Within r2SCAN+rVV10, Cs2HgNiBr6 [Fm-3m] is found to have a largest atomic moment of 1.45 μB, a magnetisation of 0.00 T and a lead of parallel spins over the best other order of -95 meV per magnetic atom. calcium superoxide (Ca(O2)2) [I41/amd, #141] was studied in DFT-r2SCAN, where its computed band gap equals 1.26 eV. Li2CaSi [P63/mmc, #194] was studied in DFT-r2SCAN, where its computed band gap equals 0.26 eV. Within DFT-PBE, Cs4Na2O [I4/mmm] is found to have a net moment of 0.00 μB/atom. Sr2Ca [P-3m1, #164] was studied in linear response in PBEsol, where its electron-phonon coupling λ equals 0.26. Within DFT-r2SCAN, Ag6V2O7 [R-3] is found to have a density of 6.18 g/cm³, an energy above competing phases of 62 meV/atom and a cohesive energy of 4.33 eV/atom. Within DFT-r2SCAN, LaPdAs [I41md] is found to have a density of 7.79 g/cm³, a cohesive energy of 4.99 eV/atom and a states at Fermi level of 0.39 per eV per atom. Cs2ZnTiTe4 [I-42m, #121] was studied in DFT-PBE, where its energy of formation equals -0.76 eV/atom. Within DFT-r2SCAN, Mn2FeCo2Ge [P-3m1, #164] is found to have a density of 8.49 g/cm³, a cohesive energy of 4.18 eV/atom and a states at Fermi level of 0.316 per eV per atom. beta-trisilicon tetranitride was studied in AFQMC on cohesion (against r2SCAN), where its correction by AFQMC to the cohesive energy equals 0.07 eV per atom. Within DFT-HSE06, LuRh(BO3)2 [R-3] is found to have a computed least direct gap of 4.09 eV. BaSrTc2O6 [Fm-3m, #225] was studied in DFT-HSE06, where its computed band gap equals 2.86 eV. Within DFT-r2SCAN, RaBaTi2Se6 [Pmc21, #26] is found to have a density of 5.70 g/cm³, an energy above competing phases of 1 meV/atom and a cohesive energy of 4.56 eV/atom. Within DFT-r2SCAN, Y2Rh3Ge5 [Ibam, #72] is found to have an energy of formation of -0.84 eV/atom. Within r2SCAN+rVV10, Ga(SO4)F [Cm] is found to have a bulk modulus of 53 GPa. Within DFT-HSE06, K3NaPd2Te4 [Pmm2, #25] is found to have a computed band gap of 0.72 eV. Pb2CuMoO6 [P21/m, #11] was studied in the learned potential PET-MAD, at its own relaxed structure and not DFT's, where its volume in a learned potential, at its own relaxed structure equals 17.41 Å³ per atom, its formation energy in a learned potential, at its own relaxed structures equals -1.491 eV per atom and its energy above rivals in a learned potential, at its own relaxed structures equals 91 meV per atom. Within r2SCAN+rVV10, Pt2SeBr2 [Immm, #71] is found to have a computed band gap of 0.98 eV. Within DFT-r2SCAN, Na2PdSn2 [I41/a, #88] is found to have a density of 5.72 g/cm³, a cohesive energy of 2.84 eV/atom and a states at Fermi level of 0.334 per eV per atom. Mn2RuBr7 [C2/m, #12] was studied in DFT-r2SCAN, where its largest atomic moment equals 4.46 μB, its magnetisation equals 0.00 T and its lead of parallel spins over the best other order equals -8 meV per magnetic atom. YBiSe3 [Pnma, #62] was studied in r2SCAN+rVV10, where its cohesive energy equals 4.26 eV/atom. Within DFT-r2SCAN, BaIn2Te4 [P4/nbm] is found to have a net moment of 0.00 μB/atom. sodium hexafluorophosphate (NaPF6) [F-43m, #216] was studied in PBE0, where its computed band gap equals 10.58 eV. ScVMo2C4 [P-3m1, #164] was studied in DFT-r2SCAN, where its largest atomic moment equals 0.37 μB, its magnetisation equals 0.04 T, its size of the spin polarisation at Fermi level equals 32 % and its lead of parallel spins over the best other order equals 0.0 meV per magnetic atom.